First-principles data

AgGa₂S₄ in P4̄2m, No. 111 / r²SCAN / σ_abs/V for a small spherical nanoparticle in water at λ = 400–700 nm 4.4 μm²/μm³ / σ_abs/V for a small spherical nanoparticle in water at λ = 700–1350 nm 16 μm²/μm³
La₆CoRhIr₂ in R3, No. 146 / r²SCAN / σ_abs/V for a small spherical nanoparticle in water at λ = 400–700 nm 14 μm²/μm³ / σ_abs/V for a small spherical nanoparticle in water at λ = 700–1350 nm 5.4 μm²/μm³
ScZrRu in C2/m, No. 12 / r²SCAN / σ_abs/V for a small spherical nanoparticle in water at λ = 400–700 nm 13 μm²/μm³ / σ_abs/V for a small spherical nanoparticle in water at λ = 700–1350 nm 4.8 μm²/μm³
Y₂MgRh₄P₃ in P4̄m2, No. 115 / r²SCAN / σ_abs/V for a small spherical nanoparticle in water at λ = 400–700 nm 16 μm²/μm³ / σ_abs/V for a small spherical nanoparticle in water at λ = 700–1350 nm 6.3 μm²/μm³
SrMgPd₂In₄ in Amm2, No. 38 / r²SCAN / σ_abs/V for a small spherical nanoparticle in water at λ = 400–700 nm 18 μm²/μm³ / σ_abs/V for a small spherical nanoparticle in water at λ = 700–1350 nm 4.5 μm²/μm³
Ti₂Pd₉Zn in P4/mmm, No. 123 / r²SCAN / σ_abs/V for a small spherical nanoparticle in water at λ = 400–700 nm 8.9 μm²/μm³ / σ_abs/V for a small spherical nanoparticle in water at λ = 700–1350 nm 2.4 μm²/μm³
Na₂ZnGe in Cmcm, No. 63 / r²SCAN / σ_abs/V for a small spherical nanoparticle in water at λ = 400–700 nm 11 μm²/μm³ / σ_abs/V for a small spherical nanoparticle in water at λ = 700–1350 nm 1.6 μm²/μm³
inverse perovskite Ti₃AlN / r²SCAN / σ_abs/V for a small spherical nanoparticle in water at λ = 400–700 nm 12 μm²/μm³ / σ_abs/V for a small spherical nanoparticle in water at λ = 700–1350 nm 6.2 μm²/μm³